Computed values

[r²SCAN+U] NiPtF6 in P-31c, #163: hole mass (in the ab plane) = 7.0 m_e, hole mass (along c) = 5.7 m_e